First-principles data

rhenium(III) chloride (ReCl3) (P21/m, monoclinic)
functional: HSE
calculated least direct gap: 1.61 eV
calculated band gap with spin-orbit coupling: 1.58 eV